Compound  Symmetry  Case  Method  Remark  Result
Cd4SSeTe2  #12  -  vdW-DF2  -  density of states within about 0.2 eV of the Fermi level 0.357 states/eV per atom
Al<sub>2</sub>SSe<sub>2</sub>  I4<sub>1</sub>md  uniaxial strain ∥ [110]: -3.6%, transverse dimensions constant  r2SCAN meta-GGA  -  calculated smallest direct gap 2.999 eV
Pd<sub>6</sub>SbTe<sub>2</sub>  I4mm  -1% (001) biaxial strain  HSE06 hybrid DFT  -  volume 18.9 Å³ per atom
MgHg7O8  Cm  -  r2SCAN meta-GGA  -  mean distance from the Hg site to its 4 nearest neighbours 2.320 Å
C3H7NO2Te  P212121  -  r2SCAN+D3(BJ)  -  formation energy -0.40 eV per atom
CO<sub>2</sub>  Pbcn  -  DFT (PBEsol)  doubtful: it includes the strain energy of another functional's geometry  formation energy -1.25 eV per atom
Cr5Ga2C3  R-3m  -  MACE-MPA-0 (machine-learned potential)  -  volume 10.6 Å³ per atom
AuCuFe2O4  P-6m2  -  SCAN+rVV10  -  density of states within about 0.2 eV of the Fermi level 0.366 states/eV per atom; spin polarisation near the Fermi level -61.75 %; largest spin moment on one atom 4.093 μB
Co<sub>4</sub>AgFe  Pmm2  -  DFT-LDA  -  bulk modulus 215 GPa
TiPtSe<sub>2</sub>Te<sub>2</sub>  P-3m1  -  RPA@r2SCAN  -  formation energy -0.59 eV per atom
Zn<sub>3</sub>Se<sub>2</sub>Te  I-4m2  -  r2SCAN meta-GGA  -  onset of strong absorption (10 per μm) 3.007 eV; reflectance at 589 nm 23.58 %; refractive index at 589 nm 2.874; extinction coefficient at 589 nm 0.185; refractive index at 193 nm 1.806; extinction coefficient at 193 nm 2.219
Sc<sub>6</sub>AlGaO<sub>2</sub>  Fmmm  -  HSE06 hybrid DFT  -  volume 17.0 Å³ per atom
CdGa<sub>2</sub>PbAs<sub>4</sub>  I-42m  -  TPSSh  -  calculated band gap 0.00 eV
CrCo2PdN  P4/mmm  -  BEEF-vdW  -  density of states within about 0.2 eV of the Fermi level 1.001 states/eV per atom; spin polarisation near the Fermi level -3.33 %; largest spin moment on one atom 2.106 μB
TiNb<sub>2</sub>Mo<sub>4</sub>  R3m  -  HSE06 hybrid DFT  -  formation energy 0.32 eV per atom
C<sub>5</sub>H<sub>4</sub>F<sub>2</sub>OS<sub>2</sub>  C2/c  +1.5% (100) biaxial strain  r2SCAN+rVV10  -  energy relative to the unstrained cell 0.516 meV/atom; mean in-plane stress, positive in tension 0.404 GPa